Compound, Case, Functional, Remark, Result
adsorbate-free Ir(111) surface, "ordered monolayer of the phosphonic acid C11H26NO3P (R-PO(OH)2 → RPO3H* + ½ H2, R = 11-aminoundecyl), 4.49 molecules per nm², 2 per cell", optB88-vdW on rev-vdW-DF2 geometries, this kind of calculation missed its lab check; such changes were mostly too negative; noisy by about 0.05 eV, ΔΦ -2.51 eV
bare Pt(111), "ordered monolayer of the phosphonic acid C4H11O3P (R-PO(OH)2 → RPO3* + H2, R = butyl), 5 molecules per nm², 1 per cell", r2SCAN+rVV10 on rev-vdW-DF2 geometries, this kind of calculation missed its lab check; such changes were mostly too negative, ΔΦ -1.66 eV
"bare tetragonal SrTiO3(001), SrO-ended", "ordered monolayer of the thiol C4H10S (R-SH → RS* + H*, R = butyl, H* on a surface anion), 4.95 molecules per nm², 3 per cell", optB88-vdW on rev-vdW-DF2 geometries, "this kind of calculation missed its lab check; such changes were mostly too negative; protons moved, so the layer isn't quite the equation's product", "ΔWF upon coating (vacuum-level offset, band bending not included) 1.96 eV"
pristine (10-10) face of GaN, "ordered monolayer of the carboxylic acid C19H38O2 (R-COOH → RCOO* + H*, R = octadecyl, H* on a surface anion), 2.43 molecules per nm², 2 per cell", r2SCAN+rVV10 on rev-vdW-DF2 geometries, this kind of calculation missed its lab check; such changes were mostly too negative, "ΔWF upon coating (vacuum-level offset, band bending not included) -1.07 eV"
"hydroxylated monoclinic HfO2(001), with 7.6 bridging OH per nm²", "ordered monolayer of the aminosilane C10H17NSi (O-H* + R-SiMe2(NMe2) → O-SiMe2R* + HNMe2, R = phenyl), 2.53 molecules per nm², 2 per cell", r2SCAN+rVV10 on rev-vdW-DF2 geometries, this kind of calculation missed its lab check; such changes were mostly too negative, "ΔWF upon coating (vacuum-level offset, band bending not included) -0.47 eV"
adsorbate-free Ta(110) surface, "ordered monolayer of the carboxylic acid C12H24O2 (R-COOH → RCOO* + ½ H2, R = undecyl), 4.35 molecules per nm², 1 per cell", r2SCAN+rVV10 on rev-vdW-DF2 geometries, "this kind of calculation missed its lab check; such changes were mostly too negative; a carboxylate has bent over, and binds through its carbon too", ΔΦ -1.71 eV
pristine (100) face of MgO, "ordered monolayer of the alcohol C12H26O (R-OH → RO* + H*, R = dodecyl, H* on a surface anion), 3.79 molecules per nm², 1 per cell", r2SCAN+rVV10 on rev-vdW-DF2 geometries, "this kind of calculation missed its lab check; such changes were mostly too negative; protons moved, so the layer isn't quite the equation's product", "ΔWF upon coating (vacuum-level offset, band bending not included) -0.48 eV"
bare Rh(111), "ordered monolayer of the phosphonic acid C12H24F3O3P (R-PO(OH)2 → RPO3H* + ½ H2, R = 12,12,12-trifluorododecyl), 4.02 molecules per nm², 1 per cell", optB88-vdW on rev-vdW-DF2 geometries, this kind of calculation missed its lab check; such changes were mostly too negative; noisy by about 0.05 eV, ΔΦ -0.66 eV
pristine (110) face of NiAl, "ordered monolayer of the amine C10H6F17N (R-NH2 → RNH2*, R = 1H,1H,2H,2H-perfluorodecyl), 2.89 molecules per nm², 1 per cell", BEEF-vdW on rev-vdW-DF2 geometries, this kind of calculation missed its lab check; such changes were mostly too negative, ΔΦ -0.83 eV
adsorbate-free Ti(0001) surface, "ordered monolayer of the carboxylic acid C13H26O2 (R-COOH → RCOO* + ½ H2, R = dodecyl), 5.39 molecules per nm², 2 per cell", BEEF-vdW on rev-vdW-DF2 geometries, "this kind of calculation missed its lab check; r2SCAN+rVV10's magnetism here may be an artefact; such changes were mostly too negative; a carboxylate has bent over, and binds through its carbon too; without spin, though the layer may be magnetic", ΔΦ -1.25 eV
adsorbate-free Re(0001) surface, "ordered monolayer of the phosphonic acid C6H7O3P (R-PO(OH)2 → RPO3H* + ½ H2, R = phenyl), 4.36 molecules per nm², 2 per cell", r2SCAN+rVV10 on rev-vdW-DF2 geometries, this kind of calculation missed its lab check; such changes were mostly too negative, ΔΦ -2.78 eV
clean rutile TiO2(110), "ordered monolayer of the sulfonic acid C10H5F17O3S (R-SO3H → RSO3* + H*, R = 1H,1H,2H,2H-perfluorodecyl, H* on a surface anion), 3.49 molecules per nm², 2 per cell", r2SCAN+rVV10 on rev-vdW-DF2 geometries, this kind of calculation missed its lab check; sensitive to the slab's thickness; such changes were mostly too negative, "ΔWF upon coating (vacuum-level offset, band bending not included) 1.16 eV"
adsorbate-free Co(0001) surface, "ordered monolayer of the thiol C6H5F9S (R-SH → RS* + ½ H2, R = 1H,1H,2H,2H-perfluorohexyl), 3.81 molecules per nm², 2 per cell", BEEF-vdW on rev-vdW-DF2 geometries, this kind of calculation missed its lab check; such changes were mostly too negative, ΔΦ 0.55 eV
clean rutile SnO2(110), "ordered monolayer of the amine C18H39N (R-NH2 → RNH2*, R = octadecyl), 4.66 molecules per nm², 2 per cell", rev-vdW-DF2, this kind of calculation missed its lab check; sensitive to the slab's thickness; such changes were mostly too negative; not every molecule is bonded to the surface, "ΔWF upon coating (vacuum-level offset, band bending not included) -2.20 eV"
"4H-SiC(0001), with one OH on each top Si atom", "ordered monolayer of the aminosilane C15H35NSi (O-H* + R-SiMe2(NMe2) → O-SiMe2R* + HNMe2, R = undecyl), 2.04 molecules per nm², 1 per cell", BEEF-vdW on rev-vdW-DF2 geometries, "this kind of calculation missed its lab check; on the hexagonally stacked one of this polytype's two terraces; such changes were mostly too negative; the uncoated slab has two close forms, which differ in work function", "ΔWF upon coating (vacuum-level offset, band bending not included) 0.05 eV"
pristine (100) face of TiC, "ordered monolayer of the phosphonic acid C6H7O3P (R-PO(OH)2 → RPO3H* + ½ H2, R = phenyl), 3.57 molecules per nm², 1 per cell", rev-vdW-DF2, this kind of calculation missed its lab check; such changes were mostly too negative, ΔΦ -0.47 eV
bare monoclinic ZrO2(001), "ordered monolayer of the sulfonic acid C8H18O3S (R-SO3H → RSO3* + H*, R = octyl, H* on a surface anion), 3.73 molecules per nm², 1 per cell", BEEF-vdW on rev-vdW-DF2 geometries, this kind of calculation missed its lab check; such changes were mostly too negative; the surface may rebuild to a lower form, "ΔWF upon coating (vacuum-level offset, band bending not included) -0.88 eV"
adsorbate-free Pd(111) surface, "ordered monolayer of the carboxylic acid C7H6O2 (R-COOH → RCOO* + ½ H2, R = phenyl), 4.36 molecules per nm², 2 per cell", rev-vdW-DF2, this kind of calculation missed its lab check; r2SCAN+rVV10's magnetism here may be an artefact; such changes were mostly too negative, ΔΦ -1.57 eV
adsorbate-free Cu(100) surface, "ordered monolayer of the carboxylic acid C7HF5O2 (R-COOH → RCOO* + ½ H2, R = pentafluorophenyl), 3.16 molecules per nm², 2 per cell", optB88-vdW on rev-vdW-DF2 geometries, this kind of calculation missed its lab check; such changes were mostly too negative; noisy by about 0.05 eV, ΔΦ 0.17 eV
bare (001)-oriented monoclinic WO3 surface, "ordered monolayer of the thiol C7H8S (R-SH → RS* + H*, R = benzyl, H* on a surface anion), 3.69 molecules per nm², 2 per cell", rev-vdW-DF2, "this kind of calculation missed its lab check; such changes were mostly too negative; protons moved, so the layer isn't quite the equation's product", "ΔWF upon coating (vacuum-level offset, band bending not included) -2.01 eV"
pristine (10-10) face of AlN, "ordered monolayer of the thiol C11H25NS (R-SH → RS* + H*, R = 11-aminoundecyl, H* on a surface anion), 4.32 molecules per nm², 2 per cell", BEEF-vdW on rev-vdW-DF2 geometries, this kind of calculation missed its lab check; such changes were mostly too negative, "ΔWF upon coating (vacuum-level offset, band bending not included) -0.45 eV"
"hydroxylated wurtzite ZnO(0001), with 5.6 bridging OH per nm²", "ordered monolayer of the aminosilane C12H29NSi (O-H* + R-SiMe2(NMe2) → O-SiMe2R* + HNMe2, R = octyl), 2.77 molecules per nm², 1 per cell", rev-vdW-DF2, this kind of calculation missed its lab check; the polar slab has an unscreened field; such changes were mostly too negative, "ΔWF upon coating (vacuum-level offset, band bending not included) 0.76 eV"
bare Ru(0001), "ordered monolayer of the carboxylic acid C8H8O2 (R-COOH → RCOO* + ½ H2, R = benzyl), 4.54 molecules per nm², 2 per cell", optB88-vdW on rev-vdW-DF2 geometries, this kind of calculation missed its lab check; such changes were mostly too negative; noisy by about 0.05 eV, ΔΦ -1.33 eV
pristine (111) face of Cu2O, "ordered monolayer of the carboxylic acid C8H8O2 (R-COOH → RCOO* + H*, R = benzyl, H* on a surface anion), 4.84 molecules per nm², 3 per cell", BEEF-vdW on rev-vdW-DF2 geometries, "this kind of calculation missed its lab check; such changes were mostly too negative; a non-stoichiometric surface may be more stable; not every molecule is bonded to the surface; protons moved, so the layer isn't quite the equation's product; includes a rearrangement of the surface", "ΔWF upon coating (vacuum-level offset, band bending not included) -1.12 eV"
bare β-Ga2O3(010), "ordered monolayer of the sulfonic acid C10H5F17O3S (R-SO3H → RSO3* + H*, R = 1H,1H,2H,2H-perfluorodecyl, H* on a surface anion), 2.91 molecules per nm², 2 per cell", r2SCAN+rVV10 on rev-vdW-DF2 geometries, this kind of calculation missed its lab check; such changes were mostly too negative, "ΔWF upon coating (vacuum-level offset, band bending not included) 0.73 eV"
bare Al(111), "ordered monolayer of the thiol C6H5F9S (R-SH → RS* + ½ H2, R = 1H,1H,2H,2H-perfluorohexyl), 2.9 molecules per nm², 1 per cell", optB88-vdW on rev-vdW-DF2 geometries, this kind of calculation missed its lab check; such changes were mostly too negative; noisy by about 0.05 eV; a thicker slab binds a little more weakly, ΔΦ 0.25 eV
bare Ag(111), "ordered monolayer of the phosphonic acid C18H39O3P (R-PO(OH)2 → RPO3* + H2, R = octadecyl), 4.63 molecules per nm², 1 per cell", rev-vdW-DF2, this kind of calculation missed its lab check; such changes were mostly too negative, ΔΦ 0.43 eV
adsorbate-free Au(111) surface, "ordered monolayer of C6H6O (R-OH → RO* + ½ H2, R = phenyl), 3.92 molecules per nm², 2 per cell", optB88-vdW on rev-vdW-DF2 geometries, this kind of calculation missed its lab check; such changes were mostly too negative; noisy by about 0.05 eV; without the herringbone reconstruction, ΔΦ -0.58 eV
"bare CoSi2(111), ending in a Si-Co-Si trilayer", "ordered monolayer of the thiol C6H6S (R-SH → RS* + ½ H2, R = phenyl), 4.1 molecules per nm², 2 per cell", r2SCAN+rVV10 on rev-vdW-DF2 geometries, this kind of calculation missed its lab check; such changes were mostly too negative, ΔΦ -1.91 eV
(111) face of Si with one Si–H bond per top-layer atom, "ordered monolayer of the alkene C9H10 (Si-H* + R-CH=CH2 → Si-CH2CH2R*, R = benzyl), 3.91 molecules per nm², 2 per cell", optB88-vdW on rev-vdW-DF2 geometries, this kind of calculation missed its lab check; such changes were mostly too negative, "ΔWF upon coating (vacuum-level offset, band bending not included) -0.65 eV"
pristine (110) face of RuO2, "ordered monolayer of the amine C12H27N (R-NH2 → RNH2*, R = dodecyl), 2.55 molecules per nm², 1 per cell", BEEF-vdW on rev-vdW-DF2 geometries, "this kind of calculation missed its lab check; r2SCAN+rVV10's magnetism here may be an artefact; such changes were mostly too negative; without spin, though the layer may be magnetic", ΔΦ -1.76 eV
bare TiN(100), "ordered monolayer of the amine C10H6F17N (R-NH2 → RNH2*, R = 1H,1H,2H,2H-perfluorodecyl), 3.2 molecules per nm², 2 per cell", BEEF-vdW on rev-vdW-DF2 geometries, this kind of calculation missed its lab check; such changes were mostly too negative, ΔΦ -0.28 eV